Within r2SCAN, trigonal Li2CaO2 in P-3m1 is found to have a V/N of 10.4 Å³/atom.
ZrNF in P21/c was studied in HSE06, where its formation enthalpy equals -2.71 eV atom⁻¹.
Within r2SCAN, Ruddlesden–Popper Ba3Zr2O7 is found to have a density of 6.08 g/cc, an energy relative to the most stable decomposition products of -1 meV atom⁻¹ and a cohesive energy of 6.59 eV atom⁻¹.
The (100) surface of Mn2CoGe in Imm2 was studied in r2SCAN, where its surface energy γ equals 1.58 J/m2.
a (0001)-oriented trigonal Mg2Ga2Te5 surface in P-3m1 was studied in the study of adsorption in HSE06 (starting from r2SCAN+rVV10's structures) (remark: at this coverage), where its H adsorption energy (HSE06) equals 1.54 eV.
Ag2HgGeSeS3 in Cm was studied in r2SCAN, where its bulk elastic modulus equals 53 GPa.
a (001)-oriented tetragonal Nb2Al3 surface in I4/mmm was studied in r2SCAN, where its surface energy γ equals 1.32 J/m2.
Within HSE06, triclinic Ba3SrCa2W2O12 in P1 is found to have a computed Eg of 4.43 eV.